Computed values

Crystal  Space group  System  Method  Remark  Change in the relaxed work of separation per C atom (its segregation energy from the crystal to the new surface, negative if it embrittles) [eV]  Relative change in the relaxed work of separation (from the pure crystal's) [%]  Relaxed work of separation (both faces together) [J/m²]
cobalt  P63/mmc  cleavage through a sheet of interstitial C in the (0001) plane, carbon sheet concentration 4.78/nm², equivalent to 1 in every 4 primitive planar cells, neutral supercell, split at an interlayer distance of 1.98 Å  r²SCAN+rVV10 on rescaled PBEsol geometries  not checked against measurements  0.19  2.9  5.22